We ran r²SCAN on Co15 S32 Tl1 Zn8 [R-3m, rhombohedral] and found that its shear modulus is 59 GPa and its Young's modulus is 150 GPa. When La3 Nd1 O6 [Ia-3, cubic] is calculated with r²SCAN, the shear modulus is 45 GPa and the Young's modulus is 119 GPa.